DFT results

[r2SCAN+rVV10] Ba2NiO5Ti (#123): ΔEf = -2.83 eV atom⁻¹
[DFT-r2SCAN] BaHfPbS6Ti (#11): cell volume per atom = 23.2 Å3/atom